formula; case; theory; remark; core-electron binding energy shift ΔCEBE of O 1s from the O mean in the defect-free film [eV]
amorphous oxide with a metal composition of In:Ga:Zn = 1:1:4; "O atom (neighbours Ga at 1.90 Å (which has 4 O), Zn at 1.94 Å (4 O), Zn at 1.98 Å (3 O), Zn at 2.05 Å (3 O); 3.17 Å from the defect) at an O vacancy (charge 0; the missing O was bonded to 4 Zn; nearest metals Zn at 1.5 Å, Zn at 1.8 Å, Zn at 1.9 Å, Zn at 3.2 Å and Zn at 3.3 Å)"; HSE06 ΔSCF on r2SCAN geometries; "not checked against measurements; a learned potential made the glass"; 0.45